DFT results

| Formula | System | Method | Remark | Core-level C 1s binding-energy shift (relative to C bonded to O and 2 C in gaseous acetone) [eV] |
|---|---|---|---|---|
| α-cristobalite SiO₂(101) slab terminated by 2.4 Me3SiO and 2.4 OH groups per nm² of surface | C atom (in C3H6O; bonded to O and 2 C, and to C of the surface) of reacted acetone (turned into C4H9O (with CH3 from the slab, on Si)), coverage 0.61 per nm² | PBEsol ΔSCF on r²SCAN+rVV10 geometries | not checked against measurements; one of several forms of this termination; other products may be lower | -2.47 |